Task: estimate the r²SCAN result for tetragonal BaZn₂Sn₂ in #139.
Answer: (ρλ)_max (worst transport axis) 52.1 ×10⁻¹⁶ Ω m²

Q: What does r²SCAN give for tetragonal CaCo₄Sn₆ in #121?
A: The (ρλ)_max (worst transport axis) is 41.7 ×10⁻¹⁶ Ω m².

Task: estimate the r²SCAN result for orthorhombic Y₂Ag₃Al₅ in #72.
Answer: (ρλ)_max (worst transport axis) 21.4 ×10⁻¹⁶ Ω m²

Task: estimate the r2SCAN+rVV10 result for orthorhombic SrAs₂ in #62.
Answer: (ρλ)_max (worst transport axis) 579 ×10⁻¹⁶ Ω m²